Simulation summary

According to DFT (r2SCAN), TiO2 [C2/m] has an elastic constant (C46) of -0.3 GPa.
At the r2SCAN+rVV10 level, RbHg2S2Br [P21/m] shows an electrons per atom (filled shells, Rb 4p) of 6.0, a band centre from the valence band top (filled shells, Rb 4p) of -9.46 eV, an electrons per atom (filled shells, Hg 5d) of 9.9, a band centre from the valence band top (filled shells, Hg 5d) of -6.20 eV, an electrons per atom (filled shells, S 3p) of 4.9 and an electrons per atom (filled shells, Br 4p) of 5.8.
According to hybrid DFT (HSE06), RbNpWO6 [Imma] has a calculated band gap of 2.07 eV.
According to DFT (r2SCAN), Ca2LaAl [P4mm] has a field gradient Vzz (La) of -3.63 ×10²¹ V/m², a field gradient's asymmetry (La) of 0.00, a quadrupole coupling size (La) of 18.1 MHz, a highest NQR line (La) of 3.88 MHz, a field gradient Vzz (Al) of -1.12 ×10²¹ V/m² and a field gradient's asymmetry (Al) of 0.00.
According to DFT (r2SCAN), Zr2MnAl [P4/mmm] has an interband ε2 (0.5 eV) of 47, an interband ε2 (0.75 eV) of 49, an interband ε2 (1 eV) of 49, an interband ε2 (1.25 eV) of 54, an interband ε2 (1.5 eV) of 34 and an interband ε2 (2 eV) of 18.
At the DFT (r2SCAN) level, SrPt4Si12 [Im-3] shows a wavelength (dip in reflectance) of 560 nm and a reflectance (dip in reflectance) of 39 %.
At the DFT (r2SCAN) level, Pd15P2 [R-3] shows a permittivity at 633 nm (ε1) of -9.4 and a permittivity at 633 nm (ε2) of 23.
According to DFT (r2SCAN), Cd3Sc2Ge3O12 [Ia-3d] has a mean Bader basin volume (Cd) of 14.1 Å³, a mean Bader basin volume (Sc) of 8.1 Å³, a mean Bader basin volume (Ge) of 7.9 Å³ and a mean Bader basin volume (O) of 13.4 Å³.
At the DFT (r2SCAN) level, MgPdZnIn [Pmmm] shows a nearest neighbours (Mg–Pd) of 2.82 Å and a nearest neighbours (Zn–In) of 2.82 Å.
According to DFT (r2SCAN), Y3Zn2Ge4 [C2/m] has a colour CIELAB (L*) of 77, a colour CIELAB (a*) of 0.00, a colour CIELAB (b*) of 1 and a colour CIELAB (C*) of 1.
At the DFT (r2SCAN) level, YbPdGe2 [Immm] shows a field gradient Vzz (Pd) of -5.50 ×10²¹ V/m², a field gradient's asymmetry (Pd) of 0.87, a quadrupole coupling size (Pd) of 87.7 MHz and a highest NQR line (Pd) of 23.7 MHz.
According to r2SCAN+rVV10, ordered Y3SiTe1.5S0.5 [C2/m] (remark: metallic, and in good metals electrons carry most of the heat) has a bulk over shear modulus of 1.55, a longitudinal sound speed of 5.02 km/s, a transverse sound speed of 2.96 km/s, a mean sound speed of 3.28 km/s, a Debye temperature of 328 K and a minimum lattice thermal conductivity of 0.69 W/(m K).